Calculations on a 6-atom Au cluster on TiN(111), with a full layer of O in the places of the next N (lowest form found, unreacted with the surface) with RPBE (remark: the same calculation in r2SCAN+rVV10 missed its lab check; a larger cell may hold a lower, longer shape; an idealized termination) yield an energy per atom relative to the bulk metal of 0.78 eV and a binding energy per atom against free atoms (positive if bound) of 1.67 eV. With rev-vdW-DF2, we obtain for W_6/CH3–Si(111) (one CH3 on each top-layer Si atom) (lowest form found, unreacted with the surface) (remark: the same calculation in r2SCAN+rVV10 missed its lab check) an energy per atom relative to the bulk metal of 3.63 eV and a binding energy per atom against free atoms (positive if bound) of 5.11 eV. With PBEsol, we obtain for a 3-atom molybdenum cluster adsorbed on the hydrogen-passivated Si0.5Ge0.5(100)-(2×1) surface (one H on every dimer atom) (lowest form found, including any reaction with the surface) (remark: the same calculation in r2SCAN+rVV10 missed its lab check; an atom lies within the surface; it reacts with the surface, and a lower structure may well be missing) an energy per atom relative to the bulk metal of 1.85 eV and a binding energy per atom against free atoms (positive if bound) of 5.27 eV. With rev-vdW-DF2, we obtain for a 3-atom Mo cluster on hydroxylated α-Al2O3(0001), with 15.3 bridging OH per nm² (lowest form found, unreacted with the surface) (remark: the same calculation in r2SCAN+rVV10 missed its lab check) an energy per atom relative to the bulk metal of 3.71 eV and a binding energy per atom against free atoms (positive if bound) of 3.05 eV. Calculations on a 5-atom Pt cluster on bare monoclinic HfO2(-111) (lowest form found, unreacted with the surface) with rev-vdW-DF2 (remark: the same calculation in r2SCAN+rVV10 missed its lab check) yield an energy per atom relative to the bulk metal of 1.56 eV and an energy to split into adsorbed clusters of 3 and 2 atoms of 2.14 eV. Calculations on the Ru6 cluster on a (101)-oriented α-cristobalite SiO2 substrate with an areal density of 4.9 Si-CH3/nm² (lowest form found, unreacted with the surface) with PBEsol (remark: the same calculation in r2SCAN+rVV10 missed its lab check) yield an energy per atom relative to the bulk metal of 3.29 eV and a binding energy per atom against free atoms (positive if bound) of 4.48 eV. With r²SCAN+rVV10, we obtain for Cu3 cluster on freestanding monolayer MoS2 with one in 16 top S atoms missing (lowest form found, unreacted with the surface) (remark: this method missed its lab check) an energy per atom relative to the bulk metal of 1.11 eV and a binding energy per atom against free atoms (positive if bound) of 3.02 eV. Calculations on W_5 cluster on the clean α-MoO3(010) surface (lowest form found, unreacted with the surface) with PBEsol (remark: the same calculation in r2SCAN+rVV10 missed its lab check; may include a change of the surface itself; an atom lies within the surface; a much lower form may have been missed; rests on an intact structure that is metastable against reacting with the surface) yield an energy per atom relative to the bulk metal of 1.39 eV, a binding energy per atom against free atoms (positive if bound) of 7.75 eV and an energy to split into adsorbed clusters of 3 and 2 atoms of -0.50 eV. With r²SCAN+rVV10, we obtain for a 4-atom Cu cluster adsorbed on H-passivated Ge(100)-2×1, one H bonded to every dimer atom (lowest form found, unreacted with the surface) (remark: this method missed its lab check; may include a change of the surface itself; rests on an intact structure that is metastable against reacting with the surface; the flat form isn't level) an energy per atom relative to the bulk metal of 1.44 eV, a binding energy per atom against free atoms (positive if bound) of 2.70 eV and an energy to split into adsorbed clusters of 2 and 2 atoms of 1.13 eV. Calculations on the clean Ta-terminated θ-TaN(0001) surface with an adsorbed Pd_2 cluster (lowest form found, unreacted with the surface) with RPBE (remark: the same calculation in r2SCAN+rVV10 missed its lab check; this method wrongly makes the bulk metal magnetic) yield an energy per atom relative to the bulk metal of -1.20 eV. With r²SCAN+rVV10, we obtain for a 2-atom Pd cluster on Ta(110) (lowest form found, unreacted with the surface) (remark: this method missed its lab check; this method wrongly makes the bulk metal magnetic) an energy per atom relative to the bulk metal of -1.03 eV. Calculations on a 4-atom tantalum nucleus on the clean AlN(10-10) surface (lowest form found, unreacted with the surface) with PBEsol (remark: the same calculation in r2SCAN+rVV10 missed its lab check; the flat form isn't level) yield an energy per atom relative to the bulk metal of 2.17 eV and a binding energy per atom against free atoms (positive if bound) of 6.76 eV. With RPBE, we obtain for a 3-atom iridium nucleus on the clean RuO2(110) surface (lowest form found, unreacted with the surface) (remark: the same calculation in r2SCAN+rVV10 missed its lab check; the slab's magnetism may be an artefact) an energy per atom relative to the bulk metal of 2.24 eV and a binding energy per atom against free atoms (positive if bound) of 4.29 eV. With r²SCAN+rVV10, we obtain for a 4-atom Pd cluster on monolayer WSe2 (lowest form found, unreacted with the surface) (remark: this method missed its lab check; this method wrongly makes the bulk metal magnetic) an energy per atom relative to the bulk metal of 1.84 eV.